Computed values

[r2SCAN ΔSCF] rhombohedral LaAlO3 (space group R-3c), Hf on Al's site next to a vacancy of La, charge -2, atom: Hf with 6 O at 1.97 to 2.07 Å, part of the defect (remark: such values missed their lab check, which had only other elements; the frozen core may make Hf's shifts 10 to 20% too large): Hf 4f core-level shift with respect to Hf_Al in the +1 charge state = -0.35 eV, initial-state component of the Hf 4f XPS chemical shift, referenced to hafnium substituting for aluminum in the +1 charge state = -0.37 eV, Hf 4f XPS shift due to final-state effects (referenced to hafnium substituting for aluminum in the +1 charge state) = 0.02 eV
[r2SCAN ΔSCF on HSE06 geometries] a-HfO2/a-InGaZn4O7 stack, Hf atom (bonded to 6 O at 1.98 to 2.15 Å; 2.5 Å from the defect's centre; 1.2 Å into the amorphous HfO2 from the interface) at an O vacancy with added H (charge +3; 1.0 Å into the amorphous HfO2 from the interface) in a stack (remark: atoms' shifts narrowly missed their lab check; one small model of the interface; includes a wider rearrangement of the stack; atoms move off their sites; the passivant doesn't stay bonded at the defect; the frozen core made Hf's shifts 21% too large in test molecules): Hf 4f binding energy shift with respect to the same atom without the defect = 0.33 eV
[r2SCAN ΔSCF on HSE06 geometries] HfO2/SiO2 on Si(110), Hf atom (bonded to 6 O at 1.94 to 2.44 Å; 2.0 Å from the defect's centre; 3.4 Å into the amorphous HfO2 from the SiO2/HfO2 interface nearest the channel's upper face) at an O vacancy (charge +2; 3.5 Å into the amorphous HfO2 from the SiO2/HfO2 interface nearest the channel's upper face) in a stack (remark: atoms' shifts narrowly missed their lab check; one small model of the interface; includes a wider rearrangement of the stack; atoms move off their sites; the defect has rebonded away from its first site; without the defect, a final state kept from drawing electrons into an empty level; a final state kept from drawing electrons into an empty level; the frozen core made Hf's shifts 21% too large in test molecules): Hf 4f binding energy shift with respect to the same atom without the defect = 0.50 eV
[HSE06 ΔSCF] amorphous SiO2 with a monoclinic HfO2(001) overlayer, Hf atom (bonded to 6 O at 2.04 to 2.17 Å; 2.2 Å from the defect's centre; 6.2 Å into the monoclinic HfO2 from the other interface) at an O vacancy (charge +1; spin moment 1 μB; 5.9 Å into the monoclinic HfO2 from the interface) in a stack (remark: atoms' shifts narrowly missed their lab check; one small model of the interface; the mean of any spin-split line; includes a move of the unpaired electrons, which photoemission may not show; the frozen core made Hf's shifts 21% too large in test molecules): Hf 4f binding energy shift with respect to the same atom without the defect = 0.04 eV
[HSE06 ΔSCF] a-HfO2/a-In2O3 stack, Hf atom (bonded to 5 O at 2.00 to 2.13 Å and 1 F at 2.35 Å; bonded to the added F; 3.3 Å into the amorphous HfO2 from the interface) at an O vacancy with added F (charge +1; 2.3 Å into the amorphous HfO2 from the interface) in a stack (remark: atoms' shifts narrowly missed their lab check; one small model of the interface; the frozen core made Hf's shifts 21% too large in test molecules): Hf 4f binding energy shift with respect to the same atom without the defect = 0.35 eV
[r2SCAN ΔSCF] m-hafnium(IV) oxide, nearest-neighbor W_Hf–C_O pair, charge 0, on the O site with 3 Hf at 2.04 to 2.14 Å, atom: Hf with 6 O at 2.04 to 2.24 Å and 1 C at 2.20 Å, 2.2 Å from the defect (remark: such values missed their lab check, which had only other elements; the frozen core may make Hf's shifts 10 to 20% too large): change in hafnium 4f binding energy from its perfect-crystal value = -0.42 eV, Hf 4f BE shift due to initial-state effects, relative to the perfect lattice = -0.24 eV, screening contribution to the Hf 4f binding-energy shift with respect to the pristine crystal = -0.18 eV
[PBEsol ΔSCF on HSE06 geometries] a-HfO2/a-InGaZnO4 stack, Hf atom (bonded to 6 O at 2.03 to 2.22 Å; bonded to the added O; 0.6 Å into the amorphous HfO2 from the interface) at interstitial O (charge -2; 1.1 Å into the amorphous InGaZnO4 from the interface) in a stack (remark: atoms' shifts narrowly missed their lab check; one small model of the interface; includes a wider rearrangement of the stack; atoms move off their sites; the frozen core made Hf's shifts 21% too large in test molecules): Hf 4f binding energy shift with respect to the same atom without the defect = -0.92 eV, ΔEB^initial(Hf 4f) vs. the same atom without the defect = -0.94 eV, final-state component of the Hf 4f CLS vs. the same atom in the defect-free cell = 0.02 eV